First-principles data

According to r2SCAN, C40 vanadium disilicide has a formation energy of -0.46 eV per atom. In the lab, it shows a formation enthalpy of -125.6 kJ/mol (hexagonal).

At the HSEsol level, tetragonal Ir<sub>3</sub>Hf<sub>2</sub>Mg(101) [P4/mmm, No. 123] (thickness t = 15.0 Å) shows a density of states within about 0.2 eV of the Fermi level of 0.265 states/eV per atom.

At the PET-OMat-S (machine-learned potential) level, monoclinic Cu<sub>2</sub>RhNiCa<sub>6</sub> [Pm, No. 6] shows a shear modulus (Hill average) of 15.20 GPa, a Young's modulus (Hill average) of 39.91 GPa, a highest zone-centre vibration of the computed cell of 224.0 cm⁻¹, an energy of mixing from Ca3RhCu and Ca3NiCu in the P21/m structure of 1.152 meV/atom, a Poisson's ratio (Hill average) of 0.313 and a longitudinal speed of sound in a polycrystal of 4.005 km/s.

According to OFR2, hexagonal Nb<sub>2</sub>CN [P-6m2, No. 187] has a density of states within about 0.4 eV of the Fermi level of 0.509 states/eV per atom.

At the rVV10 level, ScBiSe3 [Cm] shows a bulk modulus of 38 GPa.

According to r2SCAN, Mo substituting for Mn (Mo<sub>Mn</sub>) in tetragonal MnCrV<sub>2</sub> [P4/mmm, No. 123] (sublattice concentration 1/8) has a substitution energy of 0.46 eV.

According to LDA, TiAu2 [I4/mmm] has a density of states within about 0.4 eV of the Fermi level of 0.758 states/eV per atom and a largest spin moment on one atom of 0.000 μB.

At the r2SCAN+D4 level, a two-dimensional crystal of monoclinic AsP [P2<sub>1</sub>/m, No. 11] (3L) shows an ionization potential of 5.19 eV.

According to LDA, neutral interstitial Tl (Tl<sub>i</sub>) in trigonal OsCrTlO<sub>6</sub> [P312, No. 149] (simulation box of 27 atoms) (remark: doubtful: the moment doesn't fit the electron count, so bands are partly filled on this k-mesh) has a net spin moment of the cell of 7.182 μB and a largest spin moment on one atom of 1.908 μB.

According to PBEsol, a neutral H interstitial in Zr2TiN [Immm] (36-atom cell) has a density of states within about 0.4 eV of the Fermi level of 0.727 states/eV per atom.

According to vdW-DF3-opt1, monoclinic Sn<sub>3</sub>SiO<sub>8</sub> [P2/m, No. 10] has a volume of 11.2 Å³ per atom.

At the PBEsol level, the neutral In vacancy (VIn) (site 2 of 2) in rhombohedral SnIn<sub>2</sub>SrO<sub>6</sub> [R3, No. 146] (40-site supercell, all Δμ = 0 relative to the elemental phases) shows a formation energy of 7.99 eV.

At the PET-MAD-S 1.6+D3(BJ) (machine-learned potential) level, tetragonal RbKCl<sub>4</sub>F<sub>2</sub> [P4/mmm, No. 123] shows a volume of 25.2 Å³ per atom.

At the r2SCAN level, tetragonal In<sub>2</sub>PtPd [P4/mmm, No. 123] shows a density of 12.56 g/cm³, a mean distance to the nearest neighbour of 2.836 Å, a mean distance from Pd to its 8 nearest neighbours of 2.836 Å and a mean distance from Pt to its 8 nearest neighbours of 2.836 Å.

According to rev-vdW-DF2, hexagonal In<sub>2</sub>CoZr<sub>6</sub> [P-62m, No. 189] (remark: doubtful: it includes the strain energy of another functional's geometry) has a formation energy of -0.28 eV per atom.

According to OFR2, Zn substituting for Hg (ZnHg) in zincblende mercuric selenide [F-43m, No. 216] (sublattice concentration 1/16) has a substitution energy of -0.96 eV.